Crystal & Theory & Log10 of the rate constant in cm³ molecule⁻¹ s⁻¹ (100 °C, high-pressure limit) & Log10 of the rate constant in cm³ molecule⁻¹ s⁻¹ (200 °C, high-pressure limit) & Log10 of the rate constant in cm³ molecule⁻¹ s⁻¹ (300 °C, high-pressure limit) & Log10 of the rate constant in cm³ molecule⁻¹ s⁻¹ (400 °C, high-pressure limit) \\
\hline
abstraction Al(CH3)3(g) + CF3(g) → Al(CH2)(CH3)2(g) + CHF3(g) & transition-state theory with Eckart tunneling on r2SCAN-D4//ωB97X-D3(BJ) & -16.0 & -15.7 & -15.4 & -15.2 \\